Computed values

SCAN gives HfCoNiSi2 (Cmme) (remark: doubtful: it includes the strain energy of another functional's geometry) a formation energy of -0.74 eV atom⁻¹.
LDA gives AlAsIn3Sb3 (Pmmm) a formation energy of -0.03 eV atom⁻¹.
SevenNet-0 (machine-learned potential) gives AlNiCu (P3m1) a formation energy of -0.21 eV atom⁻¹.
PBEsol predicts that PdPtRb4 (R-3m) has a formation energy of 0.18 eV atom⁻¹.
SevenNet-l3i5+D3(BJ) (machine-learned potential) predicts that CdO2Sn (P21/m) has a formation energy of -1.14 eV atom⁻¹.
PET-OMat-S (machine-learned potential) predicts that C3Ge3HfPb5 (P3m1) has a formation energy of 0.94 eV atom⁻¹.
PBE gives AgO2Y (P-6m2) (initially P3m1) a formation energy of -1.95 eV atom⁻¹.
r²SCAN+D3(BJ) gives S3SeW2 (P-3m1) a formation energy of -0.88 eV atom⁻¹.